Computed values

We ran r²SCAN on Ti3NbGa2 in P4/mmm and found that its number of electrons in occupied 4p states per Ga atom is 2.4 and its Ga 4p-band center vs. E_F (occupied states) is -2.74 eV.

When Sc4Ni2PdIn in R-3m, rhombohedral is calculated with r²SCAN, the number of electrons in occupied 5s states per In atom is 1.2, the In 5s-band center vs. E_F (occupied states) is -6.24 eV, the number of electrons in occupied 5p states per In atom is 2.9 and the In 5p-band center vs. E_F (occupied states) is -2.39 eV.

We ran r2SCAN+rVV10 on Sc5PTe5 in C2/m, monoclinic and found that its number of electrons in occupied 5p states per Te atom is 4.7 and its Te 5p-band center vs. E_F (occupied states) is -3.60 eV.

We ran r²SCAN on YbPdAl in Pnma, orthorhombic and found that its number of electrons in occupied 5d states per Yb atom is 1.8, its Yb 5d-band center vs. E_F (occupied states) is -2.96 eV, its number of electrons in occupied 4f states per Yb atom is 13.7, its Yb 4f-band center vs. E_F (occupied states) is -0.32 eV, its number of electrons in occupied 4d states per Pd atom is 9.3 and its Pd 4d-band center vs. E_F (occupied states) is -3.68 eV.

We ran r²SCAN on K4Ti2(O2)2F8·H2O in C2/c, monoclinic and found that its number of electrons in occupied 3p states per K atom is 6.0, its occupied K 3p band center relative to the valence band maximum is -11.81 eV, its number of electrons in occupied 3d states per Ti atom is 1.8, its occupied Ti 3d band center relative to the valence band maximum is -4.24 eV, its number of electrons in occupied 2p states per O atom is 4.5 and its occupied O 2p band center relative to the valence band maximum is -3.53 eV.

When Ba4Bi3ZnO12 in Im-3m, cubic is calculated with r²SCAN, the number of electrons in occupied 5p states per Ba atom is 5.9, the Ba 5p-band center vs. E_F (occupied states) is -12.16 eV, the number of electrons in occupied 6s states per Bi atom is 1.1, the Bi 6s-band center vs. E_F (occupied states) is -9.69 eV, the number of electrons in occupied 6p states per Bi atom is 1.1 and the Bi 6p-band center vs. E_F (occupied states) is -5.38 eV.

When Hf3C2P in P63/mmc is calculated with r²SCAN, the number of electrons in occupied 5d states per Hf atom is 2.9, the number of electrons in occupied 2p states per C atom is 3.4, the C 2p-band center vs. E_F (occupied states) is -3.32 eV, the number of electrons in occupied 3p states per P atom is 3.8 and the P 3p-band center vs. E_F (occupied states) is -3.37 eV.

When VSbS4 in C2/m, monoclinic is calculated with r2SCAN+rVV10, the number of electrons in occupied 3d states per V atom is 3.6, the occupied V 3d band center relative to the valence band maximum is -1.78 eV, the number of electrons in occupied 5s states per Sb atom is 1.5, the occupied Sb 5s band center relative to the valence band maximum is -10.02 eV, the number of electrons in occupied 5p states per Sb atom is 2.4 and the number of electrons in occupied 3p states per S atom is 4.6.

When beta-NiUO4 is calculated with r2SCAN+U, the number of electrons in occupied 2p states per O atom is 4.6 and the occupied O 2p band center relative to the valence band maximum is -2.66 eV.

When ZnC in P63/mmc, hexagonal is calculated with r2SCAN+rVV10, the number of electrons in occupied 3d states per Zn atom is 10, the Zn 3d-band center vs. E_F (occupied states) is -7.62 eV, the number of electrons in occupied 2p states per C atom is 2.9 and the C 2p-band center vs. E_F (occupied states) is -7.50 eV.

We ran r²SCAN on ordered Sn0.2Ge0.8Se in C2/m, monoclinic and found that its number of electrons in occupied 5s states per Sn atom is 1.9, its Sn 5s-band center vs. E_F (occupied states) is -6.52 eV, its number of electrons in occupied 5p states per Sn atom is 1.8, its number of electrons in occupied 4s states per Ge atom is 1.9, its Ge 4s-band center vs. E_F (occupied states) is -7.72 eV and its number of electrons in occupied 4p states per Ge atom is 1.9.

We ran r²SCAN on PdPtAg2 in R3m, rhombohedral and found that its number of electrons in occupied 4d states per Pd atom is 9.4, its Pd 4d-band center vs. E_F (occupied states) is -2.19 eV, its number of electrons in occupied 5d states per Pt atom is 9.1, its Pt 5d-band center vs. E_F (occupied states) is -2.77 eV, its number of electrons in occupied 4d states per Ag atom is 9.9 and its Ag 4d-band center vs. E_F (occupied states) is -4.45 eV.

We ran r²SCAN on Ac3InO6 in Cmc21, orthorhombic and found that its number of electrons in occupied 5s states per In atom is 0.6, its occupied In 5s band center relative to the valence band maximum is -4.22 eV, its number of electrons in occupied 5p states per In atom is 0.7, its occupied In 5p band center relative to the valence band maximum is -2.18 eV, its number of electrons in occupied 6d states per Ac atom is 1.1 and its occupied Ac 6d band center relative to the valence band maximum is -1.68 eV.

We ran r²SCAN on NaRe2O2F6 in C2/m, monoclinic and found that its number of electrons in occupied 5d states per Re atom is 4.4, its Re 5d-band center vs. E_F (occupied states) is -5.27 eV, its number of electrons in occupied 2p states per O atom is 4.7, its O 2p-band center vs. E_F (occupied states) is -5.77 eV, its number of electrons in occupied 2p states per F atom is 5.5 and its F 2p-band center vs. E_F (occupied states) is -6.27 eV.

We ran r²SCAN on Y4TiO4Se4 in C2/m, monoclinic and found that its number of electrons in occupied 4d states per Y atom is 1.4, its occupied Y 4d band center relative to the valence band maximum is -3.43 eV, its number of electrons in occupied 3d states per Ti atom is 2.2, its occupied Ti 3d band center relative to the valence band maximum is -3.30 eV, its number of electrons in occupied 2p states per O atom is 4.9 and its occupied O 2p band center relative to the valence band maximum is -3.85 eV.

When EuAcAl3O7 in P21, monoclinic is calculated with r²SCAN, the number of electrons in occupied 6d states per Ac atom is 1.0, the occupied Ac 6d band center relative to the valence band maximum is -6.78 eV, the number of electrons in occupied 5f states per Ac atom is 0.4, the occupied Ac 5f band center relative to the valence band maximum is -6.36 eV, the number of electrons in occupied 2p states per O atom is 5.0 and the occupied O 2p band center relative to the valence band maximum is -6.48 eV.